Formula, Space group, Functional, Remark, Formation energy [eV/atom]
Cu2CrO2, No. 164, HSE06, not the ground state, -1.23
Ba3Hf2TiP6, No. 12, PET-MAD-S 1.6 (machine-learned potential), -, -1.27
Ge2SSe, No. 122, PET-OMat-S (machine-learned potential), doubtful: it relaxed to a cell whose proportions differ from the given one's by over 8%, 0.01
Rb2CaMgSb2, No. 115, LDA, -, -0.80
NbFeCoSi, No. 216, r2SCAN, -, -0.35
AuBiOS, No. 67, OFR2, -, -0.69
Ag2CdSnSSe3, No. 8, PBEsol, -, -0.31
SrGeS2, No. 166, r2SCAN, -, -1.21
MgSiAsP, No. 24, r2SCAN, -, -0.47
W2IrNi, No. 123, RPA@r²SCAN, -, -0.03
Al4BP5, No. 160, r2SCAN, -, -0.52
PtI2Br2, P2/m, rVV10, -, -0.49
WMoSi4C6, No. 156, RPA@r²SCAN, -, 0.12
Ba2La2Ag2SeS5, Cm, SevenNet-0 (machine-learned potential), -, -1.65
ZnHgSe2, P3m1, PBEsol, -, -0.41
Ga3AlSbAs3, No. 6, PET-OMat-S (machine-learned potential), -, -0.29
Hf2Zr3Rh, No. 166, LAK, doubtful: it includes the strain energy of another functional's geometry, -0.16
HfTa3Pd2Si4, No. 8, MACE-MPA-0 (machine-learned potential), -, -0.63
Mg3CdSTe3, No. 160, PBEsol, -, -0.81
Hf2MoVN2, No. 6, revTPSS, doubtful: it includes the strain energy of another functional's geometry, -0.97
Rb2P3N3, No. 69, LDA, doubtful: it relaxed to a cell whose proportions differ from the given one's by over 8%, -0.03
ReCoB2, No. 38, r2SCAN, -, -0.21
SrGeTeO6, No. 149, rev-vdW-DF2, doubtful: it includes the strain energy of another functional's geometry, -1.97
Zr6AgIn, No. 200, SevenNet-l3i5 (machine-learned potential), -, -0.12
SrMg2SbBi, No. 156, PBEsol+D3(BJ), -, -0.69
Ir4Mg4AlB, No. 12, r2SCAN, -, -0.54
Sr2Ca2IBr7, No. 8, rVV10, -, -2.32
CdScSbTe, R3m, HSE06, -, -0.64
Ca4Nb2S9, No. 176, MACE-MPA-0 (machine-learned potential), -, -1.44
GeSnS3Te, No. 156, r²SCAN+rVV10, -, -0.25
Ta2VGeSi5, No. 5, PBEsol, -, -0.51
Y2HfZrN2O4, No. 5, rev-vdW-DF2, doubtful: it includes the strain energy of another functional's geometry, -3.01